Simulation summary

B1WC run on monoclinic InAl₂P₃ (space group Cc, No. 9) finished: calculated largest energy gap near the Fermi level = 2.368 eV, calculated electronic gap between occupied and empty levels = 2.368 eV
HSE06 hybrid DFT run on tetragonal WO3 (space group P4/ncc) finished: calculated largest energy gap near the Fermi level = 2.050 eV, calculated electronic gap between occupied and empty levels = 2.050 eV [observed: WO3 (P21/c): band gap = 2.7 eV (n-type)]
sX-LDA run on monoclinic Sr₄Bi₂O (space group P2₁/m, No. 11), H_O, site fraction 1/4 (remark: doubtful: a hybrid seldom loses a moment, so this one has probably kept a false state from its start) finished: calculated largest energy gap near the Fermi level = 0.344 eV, calculated electronic gap between occupied and empty levels = 0.000 eV, net μ_spin per cell = 0.000 μB, largest on-site spin moment = 0.000 μB
r2SCAN meta-GGA run on rhombohedral MgZnGa₄O₈ (space group R3m, No. 160) finished: calculated largest energy gap near the Fermi level = 2.833 eV, calculated electronic gap between occupied and empty levels = 2.833 eV [observed: Zn0.5Mg0.5Ga2O4 (alloy, spinel, Fd-3m): optical gap = 4.75 eV (single crystal, pseudo-direct, optical absorption)]
BLYP run on BaMg2Sb2 (space group C2/c), Te substituting for Sb, 1 in 16 finished: calculated largest energy gap near the Fermi level = 1.103 eV, calculated electronic gap between occupied and empty levels = 0.000 eV
HSE06 hybrid DFT run on tetragonal MgZnSn₂As₄ (space group I-4, No. 82), Ga_Sn (site 1 of 2), site fraction 1/10 (remark: doubtful: the k-mesh, or the interpolation on it, may be too coarse) finished: calculated largest energy gap near the Fermi level = 0.983 eV
DFT-LDA run on Bi₂Sb₄SeTe₈, Te_Bi⁰ (next to 2 Se and 4 Te) in a sheet, supercell of 30 atoms (remark: doubtful) finished: calculated largest energy gap near the Fermi level = 0.213 eV
HSE06 hybrid DFT run on Te6Se17IO6 (space group P1) (remark: doubtful) finished: calculated largest energy gap near the Fermi level = 0.683 eV
r²SCAN+rVV10 run on LaGe2NbO8 (space group I-4) finished: calculated largest energy gap near the Fermi level = 3.031 eV, calculated electronic gap between occupied and empty levels = 3.031 eV
rVV10 run on rhombohedral GeBi₂Te₄ (space group R-3m, No. 166), Ag_Bi, site fraction 1/8 finished: calculated largest energy gap near the Fermi level = 0.532 eV, calculated electronic gap between occupied and empty levels = 0.000 eV [observed: undoped GeBi2Te4 (R-3m): band gap = 0.18 eV]
r2SCAN meta-GGA run on rhombohedral GaAl₆P₇ (space group R3, No. 146) finished: calculated largest energy gap near the Fermi level = 1.922 eV, calculated electronic gap between occupied and empty levels = 1.922 eV
DD-PBE0 run on wakefieldite (yttrium vanadate), Ir_Y, site fraction 1/6 finished: calculated largest energy gap near the Fermi level = 3.789 eV, calculated electronic gap between occupied and empty levels = 3.789 eV [observed: undoped YVO4 (I41/amd): band gap = 3.5 eV]